DFT results

compound  symmetry  case  theory  remark  computed band gap E_g [eV]
NiAgIr3  Cm  -  PBEsol+DMFT  -  0.00
hexagonal TaMoN2  No. 187  -  TM  -  0.00
monoclinic Ga2SeS  No. 10  -  r2SCAN+D3(BJ)  -  1.59
orthorhombic Lu2Rh5B4  No. 69  -  GGA-PBEsol  -  0.00
trigonal SnW3Se5Te3  No. 156  at the lattice parameters of VW3Se5Te3  HSE12  -  0.00
orthorhombic iron distannide (FeSn2)  No. 69  -  GGA-PBEsol  -  0.00
tetragonal Be8CoIrAl2  No. 115  under uniaxial strain of +0.5% in the [100] direction  PBEsol0  doubtful: the k-points may have missed a band edge, or a crossing of bands  1.34
Pt3Cu4Sn  C2/m  -  HSE12s  -  0.00
orthorhombic CaMnO2  No. 59  P = 2 GPa  HSEsol  -  2.82
cubic ZrCo5  No. 216  -  HSE  -  0.00
rhombohedral CsCrTe2  No. 160  -1% equibiaxial strain in (0001)  GGA-PBEsol  -  0.55
tetragonal BaMg2LaFe  No. 123  -  BEEF-vdW  -  0.00
tetragonal Pt8Cu  No. 139  -  HSE12  -  0.00
Y2Pt3Pd3  Pmmm  on the lattice of Sc2Pt3Pd3  GGA-PBEsol  -  0.00
hexagonal YCu2Sb  No. 194  -  HSE  -  0.00
trigonal SnPt4S4Se6  No. 156  -  r2SCAN+D3(BJ)  doubtful: the gap is so narrow that the bands may be crossed or inverted  0.06